non-crystalline InGaZnO4, O atom (bonded to 1 In and 2 Ga; 2.67 Å from the defect) at an O vacancy (charge 0; the missing O was bonded to 1 In, 1 Ga and 1 Zn; nearest metals Zn at 1.7 Å, Ga at 1.7 Å, In at 2.5 Å, Ga at 2.6 Å and In at 2.9 Å) / LAK on r2SCAN geometries (remark: such values missed their lab check; a learned potential made the glass; includes a lasting rearrangement of the glass) / ¹⁷O NMR quadrupolar coupling parameter C_Q: 3.83 MHz